compound & case & method & remark & stable defect charge at E$_{F}$ − E$_{V}$ = 0, with E$_{V}$ that of a-HfO$_{2}$ [e] & equilibrium charge state at E$_{F}$ = E$_{C}$ in a-HfO$_{2}$ [e] \\
\hline
H_i point defect near the interface of a-HfO$_{2}$ on a-SiO$_{2}$ & 3.8 Å into the amorphous HfO2 from interface 1, bonded to 1 O at charge +1, bonded to 3 Hf at charge -1 & hybrid DFT (HSE06) & one site in one model; shallow levels aren't counted & 1 & -1 \\
oxygen vacancy near the a-HfO$_{2}$/a-Al$_{2}$O$_{3}$ interface & 1.9 Å into the amorphous Al2O3 from interface 2, at a site bonded to 3 Al + 1 Hf & TASK & one site in one model; shallow levels aren't counted; a nearby site is lower; a lower state of another sort isn't counted; a lower structure may be missing & 2 & 0.00 \\